single In atom adsorbed on the H-passivated Si(100)-2×1 surface with one H per dimer atom by r2SCAN+rVV10 → adatom–H bond length (shortest) at the lowest-barrier diffusion transition state 2.58 Å, vertical distance above the clean surface's outermost atom at the saddle of the minimum-barrier hop -0.70 Å, Bader charge at the saddle point of the lowest-barrier hop 0.41 e, absolute value of the Hirshfeld-projected spin moment on the adatom, easiest-hop TS 0.27 Bohr magnetons